First-principles data

We ran HSE06 on r2SCAN geometries on an O atom (bonded to 2 In and 2 Ga; 2.58 Å from the defect) at an O vacancy holding one H (charge +1; as H on metal; the missing O was bonded to 1 In, 1 Ga and 1 Zn; nearest metals Ga at 2.0 Å, In at 2.3 Å, Zn at 2.5 Å, Ga at 2.8 Å and Ga at 3.2 Å) in amorphous InGaZnO4 (remark: such values missed their lab check; a learned potential made the glass) and found that its nuclear quadrupole coupling constant C_Q of ¹⁷O is 3.07 MHz.